DFT results

Within DFT-r2SCAN, Al3Sc (space group Pm-3m) (L12 structure, in biaxial tension in (111), equal strains in the plane, free along its normal) (remark: past the first instability in r2SCAN) is found to have an in-plane normal stress (along [1-10], at the highest stress, positive in tension) of 14.4 GPa, an in-plane normal stress (perpendicular to [1-10] in the plane, at the highest stress, positive in tension) of 14.4 GPa, a shortest Al-Sc distance (among the unstrained crystal's neighbours, at the highest stress) of 2.95 Å, a longest Al-Sc distance (among the unstrained crystal's neighbours, at the highest stress) of 3.46 Å, a shortest Al-Al distance (among the unstrained crystal's neighbours, at the highest stress) of 2.95 Å and a longest Al-Al distance (among the unstrained crystal's neighbours, at the highest stress) of 3.46 Å. Within DFT-r2SCAN, cubic BAs (boron monoarsenide) (space group F-43m, cubic) (in uniaxial strain normal to (100), lateral lattice held) is found to have an in-plane normal stress (along [010], at the highest stress, positive in tension) of 1.79 GPa, an in-plane normal stress (perpendicular to [010] in the plane, at the highest stress, positive in tension) of 1.79 GPa, a shortest B-As distance (among the unstrained crystal's neighbours, at the highest stress) of 2.32 Å and a longest B-As distance (among the unstrained crystal's neighbours, at the highest stress) of 2.32 Å.